First-principles data

When MnLi$_{3}$F$_{6}$ [P1] is calculated with r²SCAN+U (remark: the magnetic order is undecided), the magnetic moment per atom is 0.40 μ_B/atom.